Calculated properties

We ran r2SCAN+rVV10 on Pd_Se defect in a free-standing 2H-WSe₂ monolayer (remark: a lower bound, as the guest's own compounds aren't counted; not checked against measurements) and found that its formation energy when neutral (W-rich, with Pd from fcc Pd) is 1.85 eV and its formation energy when neutral (Se-rich, with Pd from fcc Pd) is 2.66 eV. We ran r2SCAN+rVV10 on Sc_Mo defect in a free-standing 2H-MoS₂ monolayer (remark: not checked against measurements) and found that its formation energy when neutral (from hcp Sc and bcc Mo) is 0.33 eV.